According to PET-MAD-S 1.6+D3(BJ) (machine-learned potential), monoclinic LiBiCl4 (space group C2/m) has a G_VRH of 10.19 GPa, a Young's modulus (Voigt–Reuss–Hill average) of 25.55 GPa and a Poisson's ratio (Voigt–Reuss–Hill average) of 0.253.
At the PBEsol level, orthorhombic BaMnSTe (space group Pmm2) shows a volume of 28.0 Å3/atom.
According to PET-OMat-S (machine-learned potential), hexagonal Nb5C6 (space group P6_3/mcm) has an elastic stiffness coefficient c44 of 117.2 GPa.
According to Stillinger-Weber (force field), Cd4S2SeTe (space group R3m) (+2% biaxial strain in the (0001) plane) has an energy difference ΔE with respect to the unstrained lattice of 7.256 meV per atom and an average of the two in-plane principal stresses (tension taken as positive) of 2.041 GPa.
According to r2SCAN, tetragonal CsCeO2 (space group P4/mmm) (-1% uniaxial strain along [001]) has a net spin moment of 0.23 μB/atom.
According to PBE+D3(BJ), L10 AuAg (space group P4/mmm) (-3% uniaxial strain along [100]) (remark: without LO-TO splitting) has a highest Γ-point phonon frequency of 171 cm^-1.
According to r2SCAN, tetragonal Mn6Cu2CO (space group P4/mmm) has a net spin moment of 2.06 μB/atom.
According to r2SCAN+rVV10, trigonal InGaBi2 (space group P3m1) has a calculated E_g of 0.00 eV.
At the PBEsol level, bixbyite-type alumina shows a conduction-band effective mass of 0.38 m0.
At the B3LYP level, GeSiO4 (space group Cc) shows a calculated E_g of 6.85 eV.
At the HSE06@PBE level, rhombohedral KLiNb2O6 (space group R32) shows a calculated E_g of 3.80 eV.
According to HSE06@PBE, alpha-Ga2O3 (space group R-3c) (+2.4% biaxial strain in the (0001) plane, other dimensions held) has a calculated E_g of 3.88 eV. As measured, unstrained Ga2O3 (α, corundum, R-3c) has a band gap of 5.1 eV.